Within r2SCAN+rVV10, Ba4AsPO (space group Cmcm) is found to have an energy offset between the first and second valence bands of 0.00 eV.
Sc2ZrCu9 (space group R-3m) was studied in r²SCAN (remark: metallic, and in good metals electrons carry most of the heat), where its K/μ equals 2.90, its longitudinal sound velocity equals 5.15 km s⁻¹, its shear wave velocity equals 2.50 km s⁻¹, its average sound speed v_avg equals 2.81 km s⁻¹, its θD equals 346 K and its minimum lattice contribution to the thermal conductivity equals 0.97 W/m·K.